Simulation summary

Task: estimate the r2SCAN+rVV10 result for K3CeU2S6 (C2/m).
Answer: effective mass of holes in the b direction 1.6 mₑ, m_h* along a 1.6 mₑ and hole effective mass m_h* normal to the (001) plane 41 mₑ

Task: estimate the r2SCAN+rVV10 result for monoclinic Br4GeTl2 (C2/m, no. 12).
Answer: hole effective mass at 16° from the normal to the ab plane 0.36 mₑ, effective mass of holes in the b direction 0.51 mₑ and hole effective mass m_h* at 16° from [100] 0.86 mₑ

Task: estimate the r2SCAN+rVV10 result for orthorhombic Ba2CdS3 (Pnma, no. 62).
Answer: m*_h,∥c 0.89 mₑ, m_h* along a 1.4 mₑ and effective mass of holes in the b direction 3.6 mₑ

Q: What does r2SCAN give for SbO2 (Pnna)?
A: The m_h* along a is 1.7 mₑ, the m*_h,∥c is 6.2 mₑ and the effective mass of holes in the b direction is 33 mₑ.